compound, symmetry, system, theory, result
Sc2MgHfAs4, I4/mmm, -, r²SCAN, volumetric mass density 6.00 g/cc; formation energy with respect to competing phases 20 meV per atom; atomisation energy per atom 4.70 eV per atom; DOS at EF 0.11 per eV per atom
CaCdSe2, P3m1, neutral Se monovacancy, r2SCAN+rVV10, ΔM_tot per vacancy 0.00 μB
Ni2ZnGa, P2_1, -, r²SCAN, cell volume per atom 12 Å³/atom
Hg2In4Sn2SeS11 (101), C2/m, -, r2SCAN+rVV10, surface energy per unit area 0.5 J/m²